According to Stillinger-Weber (force field), rhombohedral Zn7S5SeTe (R3m) (+1.5% uniaxial deformation along [0001]) has an energy difference ΔE with respect to the unstrained lattice of 1.378 meV/atom and a σ_uniaxial (tensile > 0) of 1.338 GPa. According to PET-OMAD-S+D3(BJ) (machine-learned potential), tetragonal CsRbK2Sr4Bi4 (I4mm) (+1.6% isotropic strain within the (001) plane) has an energy difference ΔE with respect to the unstrained lattice of 1.437 meV/atom and a half-trace of the in-plane stress tensor (compression negative) of 0.323 GPa. At the GGA-PBEsol level, Ta5Pd2 (I4/mmm) (+3.6% uniaxial strain along [100]) (remark: doubtful) shows an energy difference ΔE with respect to the unstrained lattice of 9.217 meV/atom. At the MS-PBEl level, B2 PdAl (Pm-3m) (+0.8% isotropic strain within the (001) plane) (remark: doubtful: the k-mesh, or the interpolation on it, may be too coarse) shows an energy difference ΔE with respect to the unstrained lattice of 0.384 meV/atom and a half-trace of the in-plane stress tensor (compression negative) of 0.753 GPa. At the GFN1-xTB (tight binding) level, HfTi4N5 (Immm) (+1% uniaxial strain along [010]) shows an energy difference ΔE with respect to the unstrained lattice of 1.171 meV/atom and a σ_uniaxial (tensile > 0) of 2.955 GPa. According to PET-OMat-S (machine-learned potential), monoclinic NaSr2Fe2N3 (C2/c) (-3% uniaxial deformation along [100]) has an energy difference ΔE with respect to the unstrained lattice of 2.455 meV/atom and a σ_uniaxial (tensile > 0) of -1.592 GPa. At the EAM (force field) level, orthorhombic AlMo5 (Cmmm) (-1.5% isotropic strain within the (010) plane) shows an energy difference ΔE with respect to the unstrained lattice of 7.934 meV/atom and a half-trace of the in-plane stress tensor (compression negative) of -5.338 GPa. At the MACE-MPA-0 (machine-learned potential) level, trigonal CoCu3Al6 (P3m1) (ε = -1.5% along [1-100], all other strain components zero) shows an energy difference ΔE with respect to the unstrained lattice of 2.222 meV/atom and a σ_uniaxial (tensile > 0) of -3.368 GPa. According to r2SCAN+SOC, Ruddlesden-Popper Ba4Zr3S10 (I4/mmm) (+1.5% uniaxial deformation along [110]) has an energy difference ΔE with respect to the unstrained lattice of 1.604 meV/atom and a σ_uniaxial (tensile > 0) of 1.288 GPa. According to SevenNet-l3i5 (machine-learned potential), monoclinic Co2Ni3Pd3 (P2/m) (-1% uniaxial deformation along [010]) has an energy difference ΔE with respect to the unstrained lattice of 0.702 meV/atom and a σ_uniaxial (tensile > 0) of -1.810 GPa. At the SevenNet-l3i5 (machine-learned potential) level, rhombohedral Ag3GeF7 (R3m) (+3% uniaxial deformation along [11-20]) shows an energy difference ΔE with respect to the unstrained lattice of 1.003 meV/atom and a σ_uniaxial (tensile > 0) of 0.750 GPa. According to MACE-MPA-0 (machine-learned potential), triclinic CuFeBr2I2 (P1) (+2% isotropic strain within the (001) plane) has an energy difference ΔE with respect to the unstrained lattice of 0.558 meV/atom and a half-trace of the in-plane stress tensor (compression negative) of 0.122 GPa. At the PET-OMAD-S (machine-learned potential) level, monoclinic Ta2Nb9 (C2/m) (+3% uniaxial deformation along [001]) shows an energy difference ΔE with respect to the unstrained lattice of 2.348 meV/atom and a σ_uniaxial (tensile > 0) of 1.451 GPa. According to PET-OMat-S (machine-learned potential), Zr2FeSi2 (C2/m) (-0.5% uniaxial strain along [001]) has an energy difference ΔE with respect to the unstrained lattice of 0.251 meV/atom and a σ_uniaxial (tensile > 0) of -1.044 GPa. At the rev-vdW-DF2 level, monoclinic Sn2Ge2SeTe3 (Pm) (-1.6% uniaxial deformation along [010]) shows an energy difference ΔE with respect to the unstrained lattice of 0.969 meV/atom and a σ_uniaxial (tensile > 0) of -0.666 GPa. At the PET-OMat-S+D3(BJ) (machine-learned potential) level, Ba3ZrTi2O9 (Amm2) (-1% biaxial strain in the (001) plane) shows an energy difference ΔE with respect to the unstrained lattice of 2.853 meV/atom and a half-trace of the in-plane stress tensor (compression negative) of -3.424 GPa. According to r2SCAN meta-GGA, cinnabar CdTe (P3121) (+1.5% shear strain between [11-20] and [1-100]) has an energy difference ΔE with respect to the unstrained lattice of 0.413 meV/atom and a σ_shear of 0.271 GPa. At the r2SCAN+D3(BJ) level, rhombohedral HfTiSnS6 (R-3) (ε = +2.25% along [11-20], all other strain components zero) shows an energy difference ΔE with respect to the unstrained lattice of 4.009 meV/atom and a σ_uniaxial (tensile > 0) of 2.755 GPa. According to PET-OMAD-S+D3(BJ) (machine-learned potential), δ-GaSe (+2.4% uniaxial deformation along [1-100]) has an energy difference ΔE with respect to the unstrained lattice of 3.433 meV/atom and a σ_uniaxial (tensile > 0) of 1.979 GPa. According to optB88-vdW, Mg2Si (Fm-3m) (+0.8% uniaxial strain along [111]) has an energy difference ΔE with respect to the unstrained lattice of 0.450 meV/atom and a σ_uniaxial (tensile > 0) of 0.852 GPa. According to DFT-LDA, Al6N2P3As (P3m1) (+2% biaxial strain in the (0001) plane) has an energy difference ΔE with respect to the unstrained lattice of 7.906 meV/atom and a half-trace of the in-plane stress tensor (compression negative) of 3.678 GPa. According to r2SCAN meta-GGA, hexagonal Ag3Sn (P63/mmc) (-0.8% isotropic strain within the (10-10) plane) has an energy difference ΔE with respect to the unstrained lattice of 0.777 meV/atom and a half-trace of the in-plane stress tensor (compression negative) of -0.890 GPa. At the GGA-PBEsol level, CuGaTeS (Cc) (-2% biaxial strain in the (001) plane) shows an energy difference ΔE with respect to the unstrained lattice of 4.853 meV/atom and a half-trace of the in-plane stress tensor (compression negative) of -1.751 GPa. At the SevenNet-0 (machine-learned potential) level, orthorhombic MgB4 (Pnma) ((100) in-plane biaxial strain of +2.4%, no out-of-plane cell relaxation) shows an energy difference ΔE with respect to the unstrained lattice of 12.59 meV/atom and a half-trace of the in-plane stress tensor (compression negative) of 9.112 GPa. According to GGA-PBEsol, monoclinic In2Ga2GeO8 (C2/m) (-1% isotropic strain within the (001) plane) has an energy difference ΔE with respect to the unstrained lattice of 2.269 meV/atom and a half-trace of the in-plane stress tensor (compression negative) of -2.652 GPa. According to MACE-MPA-0 (machine-learned potential), MgScTi4Ni6 (I4/mmm) (-0.8% uniaxial strain along [110]) has an energy difference ΔE with respect to the unstrained lattice of 0.208 meV/atom and a σ_uniaxial (tensile > 0) of -0.576 GPa. According to GGA-PBEsol, rhombohedral Na3Ag3As2 (R-3m) (+3.6% uniaxial deformation along [1-100]) has an energy difference ΔE with respect to the unstrained lattice of 2.869 meV/atom and a σ_uniaxial (tensile > 0) of 1.155 GPa. At the GFN1-xTB (tight binding) level, orthorhombic SnGeSi8 (Imm2) (-1% uniaxial deformation along [001]) shows an energy difference ΔE with respect to the unstrained lattice of 0.544 meV/atom and a σ_uniaxial (tensile > 0) of -0.742 GPa. At the Stillinger-Weber (force field) level, rhombohedral Cd2Zn3S3Se2 (R3m) (ε = +2.4% along [0001], all other strain components zero) shows an energy difference ΔE with respect to the unstrained lattice of 5.510 meV/atom and a σ_uniaxial (tensile > 0) of 3.142 GPa. At the PET-OMat-S (machine-learned potential) level, orthorhombic Y2Ni2Zn (Immm) (+2.25% [100]/[010] shear strain) shows an energy difference ΔE with respect to the unstrained lattice of 1.483 meV/atom and a σ_shear of 1.156 GPa. According to r2SCAN meta-GGA, hexagonal SrGa2 (P6/mmm) (+4.5% uniaxial deformation along [1-100]) (remark: doubtful) has an energy difference ΔE with respect to the unstrained lattice of 17.51 meV/atom. At the PET-OMat-S (machine-learned potential) level, monoclinic Ni3Cu7 (C2/m) ((010) in-plane biaxial strain of +3%, no out-of-plane cell relaxation) shows an energy difference ΔE with respect to the unstrained lattice of 20.17 meV/atom and a half-trace of the in-plane stress tensor (compression negative) of 8.754 GPa.